Computed values

half-Heusler titanium cobalt antimonide (biaxially strained by -1% in the (111) plane) was studied in LAK, where its theoretical lowest direct bandgap equals 1.942 eV.